Compound  Space group  Case  Theory  Bond length d of the most stretched Si–Si pair at a shear strain of 0% [Å]  Bond length d of the most stretched Si–Si pair at a shear strain of 1.4% [Å]  Bond length d of the most stretched Si–Si pair at a shear strain of 3.5% [Å]  Bond length d of the most stretched Si–Si pair at a shear strain of 7% [Å]  Bond length d of the most stretched Si–Si pair at a shear strain of 10.5% [Å]  Bond length d of the most stretched Si–Si pair at a shear strain of 14% [Å]
Si  Fd-3m, #227  fully relaxed (111)[1-10] shear deformation  r2SCAN  2.356  2.356  2.357  2.360  2.366  2.374